Computed values

Within r²SCAN, SrCu5In (I-4m2) is found to have a reflectance (450 nm) of 50 %, a reflectance (550 nm) of 62 %, a reflectance (633 nm) of 73 % and a reflectance (650 nm) of 75 %. Pd₈Si₂Sn (C2/m) was studied in r²SCAN, where its reflectance (450 nm) equals 51 %, its reflectance (550 nm) equals 55 %, its reflectance (633 nm) equals 57 % and its reflectance (650 nm) equals 57 %. TiCrMn2 (P4/mmm) was studied in r²SCAN, where its reflectance (450 nm) equals 40 %, its reflectance (550 nm) equals 42 %, its reflectance (633 nm) equals 45 % and its reflectance (650 nm) equals 46 %. Within r²SCAN, CuIn₃Mg₁₂ (P4/mmm) is found to have a reflectance (450 nm) of 83 %, a reflectance (550 nm) of 82 %, a reflectance (633 nm) of 86 % and a reflectance (650 nm) of 87 %. GaNi₈Si₂ (C2/m) was studied in r²SCAN, where its reflectance (450 nm) equals 48 %, its reflectance (550 nm) equals 57 %, its reflectance (633 nm) equals 61 % and its reflectance (650 nm) equals 62 %. Within r²SCAN, C₄OSc₈ (R3̄m) is found to have a reflectance (450 nm) of 32 %, a reflectance (550 nm) of 35 %, a reflectance (633 nm) of 44 % and a reflectance (650 nm) of 45 %. Ag3Ga3Sn (P63/mmc) was studied in r²SCAN, where its reflectance (450 nm) equals 78 %, its reflectance (550 nm) equals 76 %, its reflectance (633 nm) equals 80 % and its reflectance (650 nm) equals 80 %. CrRh2 (P63/mmc) was studied in r²SCAN, where its reflectance (450 nm) equals 69 %, its reflectance (550 nm) equals 70 %, its reflectance (633 nm) equals 69 % and its reflectance (650 nm) equals 70 %. Within r²SCAN, NbRh₂V (P4/mmm) is found to have a reflectance (450 nm) of 61 %, a reflectance (550 nm) of 59 %, a reflectance (633 nm) of 60 % and a reflectance (650 nm) of 59 %. Within r²SCAN, Pd3CuGa2 (Ibam) is found to have a reflectance (450 nm) of 53 %, a reflectance (550 nm) of 57 %, a reflectance (633 nm) of 62 % and a reflectance (650 nm) of 61 %. Within r²SCAN, C₂Hf₄Ni (Cmcm) is found to have a reflectance (450 nm) of 40 %, a reflectance (550 nm) of 46 %, a reflectance (633 nm) of 47 % and a reflectance (650 nm) of 48 %. SrCaLa2Co (P4/mmm) was studied in r²SCAN, where its reflectance (450 nm) equals 52 %, its reflectance (550 nm) equals 57 %, its reflectance (633 nm) equals 56 % and its reflectance (650 nm) equals 56 %. CCoNi₂Sc (P4/mmm) was studied in r²SCAN, where its reflectance (450 nm) equals 43 %, its reflectance (550 nm) equals 44 %, its reflectance (633 nm) equals 46 % and its reflectance (650 nm) equals 46 %. Al₂FeNi (P4/mmm) was studied in r²SCAN, where its reflectance (450 nm) equals 46 %, its reflectance (550 nm) equals 52 %, its reflectance (633 nm) equals 56 % and its reflectance (650 nm) equals 57 %. Ba₃RhZn (Pmmn) was studied in r2SCAN+rVV10, where its reflectance (450 nm) equals 57 %, its reflectance (550 nm) equals 54 %, its reflectance (633 nm) equals 49 % and its reflectance (650 nm) equals 49 %. Within r²SCAN, Ni₂Si₂Sm (I4/mmm) is found to have a reflectance (450 nm) of 38 %, a reflectance (550 nm) of 34 %, a reflectance (633 nm) of 47 % and a reflectance (650 nm) of 48 %.